Task: estimate the DD-PBE0 on HSE06 geometries result for the (Zr(Al)–Ti(Al)) defect complex in wurtzite AlN (charge +1, spin 1/2, about Cs symmetry, nucleus: Al with 4 N at 1.86 to 1.90 Å, 3.23 Å from the atom with the most spin, mean of 2 alike) (remark: the isotropic part lacks core polarization).
Answer: isotropic ²⁷Al hyperfine coupling a 4.58 MHz and axial ²⁷Al hyperfine coupling b (A∥ = a + 2b) 0.78 MHz

Task: estimate the HSE06 result for the (H(i)–Mg(Al)) defect complex in theta-Al2O3 (charge +1, spin 1/2, on the Al site with 6 O at a mean 1.93 Å, about C1 symmetry, nucleus: Al with 6 O at 1.87 to 1.98 Å, 1.98 Å from the atom with the most spin) (remark: HSE06, which gave the structure, may spread the hole too far; the isotropic part lacks core polarization).
Answer: isotropic ²⁷Al hyperfine coupling a -15.0 MHz and axial ²⁷Al hyperfine coupling b (A∥ = a + 2b) 1.01 MHz